Calculated properties

crystal  method  C-C distance in the transition state (breaking bond) [Å]  magnitude of the transition state's imaginary frequency (rigid slab) [cm-1]  net Bader charge on the adsorbate in the transition state [e]  zero-point correction to the forward barrier [eV]
surface reaction CCHCHCHC_ads → CHCHC_ads + CHC_ads over Ru(10-11)  rev-vdW-DF2  1.99  461  -1.31  -0.10
the reaction CHCNH* → CNH* + CH* on Rh(111)  rev-vdW-DF2  1.87  136  -0.52  -0.07